DFT results

| crystal | symmetry | theory | remark | result | experiment |
|---|---|---|---|---|---|
| Ca2Rh3Ir3B4 | P2/m | r2SCAN meta-GGA | - | ε2 at 3 eV excluding the intraband (Drude) term 12; ε2 at 5 eV excluding the intraband (Drude) term 8.0 | - |
| trigonal YSiBO₅ | P3₁, No. 144 | r2SCAN meta-GGA | - | bulk elastic modulus 170 GPa | - |
| tetragonal Y₅PtGa₂ | I4/mcm, No. 140 | r2SCAN meta-GGA | - | calculated band gap 0.00 eV | - |
| orthorhombic TaNb₆Mo | Cmmm, No. 65 | r2SCAN meta-GGA | metallic, and in good metals electrons carry most of the heat | B/G 5.74; longitudinal acoustic velocity 4.87 km/s; transverse sound velocity 1.83 km/s; average sound speed v_avg 2.08 km/s; θ_Debye 237 K; theoretical minimum κL 0.70 W m-1 K-1 | - |
| tetragonal MnNi₂InN | P4/mmm, No. 123 | r2SCAN meta-GGA | - | 400–700 nm absorption cross section per volume of a sphere in water in the small-particle limit 14 μm²/μm³; 700–1350 nm absorption cross section per volume of a sphere in water in the small-particle limit 6.3 μm²/μm³ | - |
| BaHfSe3 | P-1 | r²SCAN+rVV10 | - | principal EFG component Vzz at the Ba site 4.96 ×10²¹ V/m²; asymmetry parameter η of the Ba EFG tensor 0.70; unsigned quadrupole coupling constant (QCC) of Ba 28.3 MHz; frequency of the uppermost Ba NQR line 15.3 MHz | - |
| tetragonal Sr₄PtAsO | I4mm, No. 107 | r²SCAN+rVV10 | - | cell volume per atom 26.6 A^3/atom | - |
| tetragonal BaScIn₂ | P4/mmm, No. 123 | r2SCAN meta-GGA | - | hyperbolic bandwidth 0.00 eV; average interband contribution to Im(ε) in the 800–2500 nm range 17 | - |
| monoclinic Ni₂Pd₃O₈ | C2/m, No. 12 | r²SCAN+U | - | average QTAIM charge of Ni 1.37 e; average QTAIM charge of Pd 1.49 e; average QTAIM charge of O -0.90 e | - |
| monoclinic Y₄Ni₄Ga | C2/m, No. 12 | r2SCAN meta-GGA | - | cell volume per atom 19.2 A^3/atom | - |
| monoclinic Na₃Sc₂TiS₆ | C2/m, No. 12 | r2SCAN meta-GGA | - | formation energy from the elements -1.86 eV per atom | - |
| rhombohedral NaBa₃OsO₆ | R3̄c, No. 167 | r2SCAN meta-GGA | - | largest on-site spin moment (sphere-integrated) 1.36 μ_B; avg. spin splitting (VBM − 1 eV to VBM) 0.004 eV; mean spin splitting ⟨ΔEs⟩ of the empty bands (lowest 1 eV) 0.006 eV; altermagnetic stabilisation energy, min E_other − min EAM 6.9 meV per magnetic atom | - |
| tetragonal Tl₄SnSe₃ | I4/mcm, No. 140 | r²SCAN+rVV10 | - | PDOS(EF) of thallium 6s orbitals per eV per atom of Tl 0.003; PDOS(EF) of thallium 6p orbitals per eV per atom of Tl 0.001; PDOS(EF) of tin 5s orbitals per eV per atom of Sn 0.00; PDOS(EF) of tin 5p orbitals per eV per atom of Sn 0.003; PDOS(EF) of selenium 4p orbitals per eV per atom of Se 0.005 | - |
| orthorhombic TbPdGe₂ | Immm, No. 71 | r2SCAN meta-GGA | - | C44 57.4 GPa; C55 36.7 GPa; C66 51.7 GPa | - |
| CaFeF4 | C2/c | r²SCAN+U | - | principal EFG component Vzz at the Ca site 0.98 ×10²¹ V/m²; asymmetry parameter η of the Ca EFG tensor 0.90; unsigned quadrupole coupling constant (QCC) of Ca 0.969 MHz; frequency of the uppermost Ca NQR line 0.190 MHz; principal EFG component Vzz at the Fe site 18.9 ×10²¹ V/m²; asymmetry parameter η of the Fe EFG tensor 0.22 | - |
| monoclinic AgSCl | Cm, No. 8 | r²SCAN+rVV10 shifted to the HSE06 gap | - | nb(589 nm) 3.24; refractive index at 589 nm at 4° to the c axis 1.98; refractive index at 589 nm nearly normal to the bc plane 3.64 | - |
| C9H12BrN3O4S | P-1 | r²SCAN+rVV10 | - | effective mass of electrons in the [110] direction 6.4 m₀ | - |
| Na2LiAgCl4 | Imma | HSE06 hybrid DFT | - | calculated band gap 4.60 eV | - |
| BaGe2P2 | P42mc | r2SCAN meta-GGA | - | modulus of rigidity (G) 34.7 GPa; E-modulus 85.6 GPa; Poisson's ratio σ 0.23; density ρ 4.57 g/cm3; bulk modulus under hydrostatic loading 53.8 GPa; elastic anisotropy (universal index) 0.21 | density = 4.6 g/cm³ (single crystal, measured density) |
| orthorhombic In₂MoSbO₈ | Cmmm, No. 65 | r²SCAN+U | - | modulus of rigidity (G) 87.1 GPa; E-modulus 228 GPa; Poisson's ratio σ 0.31; density ρ 6.54 g/cm3; bulk modulus under hydrostatic loading 191 GPa; elastic anisotropy (universal index) 2.0 | - |
| triclinic CaZnMn(AsO₄)₂(OH)·H₂O | P1, No. 1 | r²SCAN+U | - | average QTAIM charge of Ca 1.68 e; average QTAIM charge of Zn 1.42 e; average QTAIM charge of Mn 1.90 e; average QTAIM charge of H 0.67 e; average QTAIM charge of As 2.83 e; average QTAIM charge of O -1.27 e | - |
| orthorhombic LiLaGe₂ | Pnma, No. 62 | r2SCAN meta-GGA | - | principal EFG component Vzz at the Li site -0.03 ×10²¹ V/m²; principal EFG component Vzz at the La site 9.56 ×10²¹ V/m²; asymmetry parameter η of the La EFG tensor 0.76; unsigned quadrupole coupling constant (QCC) of La 47.6 MHz; frequency of the uppermost La NQR line 9.57 MHz | - |
| monoclinic BaPt₄Ge | C2/m, No. 12 | r2SCAN meta-GGA | - | 400–700 nm absorption cross section per volume of a sphere in water in the small-particle limit 16 μm²/μm³; 700–1350 nm absorption cross section per volume of a sphere in water in the small-particle limit 4.6 μm²/μm³ | - |
| tetragonal Pd₈Sb | I4/mmm, No. 139 | r2SCAN meta-GGA | - | intraband plasma frequency 4.81 eV; rms Fermi velocity ⟨v_F²⟩^(1/2) 3.66 ×10⁵ m/s; interconnect figure of merit ρλ 9.39 ×10⁻¹⁶ Ω m²; ħω_p,min 4.68 eV; plasma frequency along the direction where it is highest 5.06 eV; resistivity scaling figure of merit ρλ for the best axis 8.64 ×10⁻¹⁶ Ω m² | - |